Calculated properties

| Formula | Symmetry | Theory | Formation energy from the elements [eV atom⁻¹] |
|---|---|---|---|
| Te2SeO7 | Pmn2_1 | r²SCAN | -0.89 |
| MgCd2Se3 | Imm2 | r²SCAN | -1.00 |